Calculated properties

| crystal | symmetry | case | functional | remark | isotropic HFCC of ²⁹Si [MHz] | ²⁹Si anisotropic HFCC A<sub>aniso</sub> (A∥ = A<sub>iso</sub> + 2A_aniso) [MHz] |
|---|---|---|---|---|---|---|
| diamond cubic Si | Fd-3m | interstitial Ca, charge +1, spin 1/2, about C3v symmetry, nucleus: Si with 4 Si at 2.35 to 2.36 Å, 8.07 Å from the atom with the most spin, mean of 6 alike | DD-PBE0 on HSE06 geometries | probably depends on the cell's size; the isotropic part lacks core polarization | -14.1 | -0.16 |
| 4H-SiC | P63mc | B on C's site next to B on Si's site, 4H polytype, charge -1, spin 1/2, on the hexagonal site of Si and the quasi-cubic site of C, about Cs symmetry, nucleus: Si with 4 C at 1.88 to 1.90 Å, 4.65 Å from the atom with the most spin, mean of 2 alike | r2SCAN on HSE06 geometries | the isotropic part lacks core polarization | -24.2 | -3.85 |
| beta-Si<sub>3</sub>N<sub>4</sub> | P6<sub>3</sub>/m, #176 | complex of P on the Si site and a vacancy on the N sublattice, charge -3, spin 1/2, on the N site with 3 Si at a mean 1.74 Å, about Cs symmetry, nucleus: Si with 3 N at 1.75 to 1.77 Å and 1 P at 2.16 Å, 2.16 Å from the atom with the most spin, mean of 2 alike | r2SCAN on HSE06 geometries | its atoms moved far from the named sites; the isotropic part lacks core polarization | 1.95 | -4.37 |
| zinc-blende Si<sub>0.5</sub>Ge<sub>0.5</sub> | - | interstitial Ge, an ordered alloy, charge +1, spin 1/2, about Cs symmetry, nucleus: Si with 4 Ge at 2.40 to 2.41 Å, 4.62 Å from the atom with the most spin | DD-PBE0 on HSE06 geometries | this charge is never the stable one; the isotropic part lacks core polarization | -68.1 | -2.85 |
| quartz (SiO<sub>2</sub>) | P3<sub>2</sub>21, #154 | interstitial O, charge -1, spin 1/2, about C1 symmetry, nucleus: Si with 5 O at 1.65 to 1.82 Å, 1.82 Å from the atom with the most spin | PBEsol on HSE06 geometries | the isotropic part lacks core polarization | 36.3 | -1.69 |